First-principles data

r2SCAN, harmonic gives AgCs3O in P63/mmc (element: Ag) a single-axis r.m.s. atomic displacement √⟨u²⟩ of Ag at T = 298 K (r2SCAN meta-GGA) of 0.272 Å.